Simulation summary

With transition-state theory on rev-vdW-DF2//r2SCAN+rVV10, we obtain for the reaction [C4H10O2Si]H* + HfCl4 → [C4H10O2Si]HfCl3* + HCl at a full inhibitor layer of butyltrihydroxysilane (bound by Si(nBu)(OH)3 + H* → SiC4H11O2* + H2O; 2.8 per nm²), less one molecule per cell, on amorphous SiO₂ surface with an OH density of 4.1 nm⁻² (1.45 nm² cell, gas at 10 Pa) (remark: not checked against measurements; one patch of a glass that a learned potential made; the slab has a lower form; with estimated vibrations) a log10 of the rate constant of the reaction from the adsorbed state in s⁻¹ (250 °C) of 7.1. With transition-state theory on HSE06-D3(BJ)//r2SCAN+rVV10, we obtain for the reaction [C5H7O2]* + MoOF4 → F* + [C5H7O2]MoOF3 at a full inhibitor layer of acetylacetone (enol) (bound by Hacac + NH2* → C5H7O2* + NH3; 3.4 per nm²), less one molecule per cell, on amorphous Si₃N₄ with 4.3 NH₂ and 4.3 NH per 100 Å² of surface (1.16 nm² cell, gas at 10 Pa) (remark: not checked against measurements; an unconfirmed saddle; its edge-sharing tetrahedra may be unusually reactive; one patch of a glass that a learned potential made; the slab has a lower form; with estimated vibrations) a log10 of the rate constant of the reaction from the adsorbed state in s⁻¹ (400 °C) of -5.6. Calculations on the reaction O-H* + Ru(EtCp)2 → O-Ru(EtCp)* + EtCpH (Ru(EtCp)2 = bis(ethylcyclopentadienyl)ruthenium) at a full inhibitor layer of acetylacetone (enol) (bound by Hacac + OH* → C5H7O2* + H2O; 3.6 per nm²) on amorphous Al₂O₃ surface with an OH density of 7.2 nm⁻² (1.11 nm² cell, gas at 10 Pa) with transition-state theory on HSE06-D3(BJ)//r2SCAN+rVV10 (remark: not checked against measurements; crowded by its periodic images; from a constrained structure, not a true saddle; one patch of a glass that a learned potential made; the slab has a lower form; with estimated vibrations) yield a log10 of the rate constant of the reaction from the adsorbed state in s⁻¹ (250 °C) of -36.9. Calculations on the reaction [C5H9O2]* + Ru(EtCp)2 → EtCp* + [C5H9O2]Ru(EtCp)* (Ru(EtCp)2 = bis(ethylcyclopentadienyl)ruthenium) at a full inhibitor layer of pivalic acid (bound by tBuCOOH → C5H9O2* + ½ H2; 3.8 per nm²) on clean Ru(0001) surface (1.57 nm² cell, gas at 10 Pa) with transition-state theory on rev-vdW-DF2//r2SCAN+rVV10 (remark: not checked against measurements; from a constrained structure, not a true saddle; with estimated vibrations) yield a log10 of the rate constant of the reaction from the adsorbed state in s⁻¹ (250 °C) of -39.3. Calculations on the reaction Hthd → thd* + H* (by O-H scission; Hthd = 2,2,6,6-tetramethyl-3,5-heptanedione (enol)) on clean W(110) surface (1.48 nm² cell, gas at 10 Pa) with transition-state theory on optB88-vdW//r2SCAN+rVV10 (remark: r2SCAN+rVV10 missed its lab check on sticking probabilities; with estimated vibrations) yield a log10 of the rate constant of the reaction from the adsorbed state in s⁻¹ (250 °C) of 5.2. Calculations on the reaction butanal → butanal* (bound by its C and its O) on amorphous HfO2 with 6.7 OH per nm² (1.19 nm² cell, gas at 10 Pa) with transition-state theory on rev-vdW-DF2//r2SCAN+rVV10 (remark: this method missed its lab check on sticking probabilities; one patch of a glass that a learned potential made; with estimated vibrations) yield a log10 of the rate constant of the reaction from the adsorbed state in s⁻¹ (250 °C) of 8.5.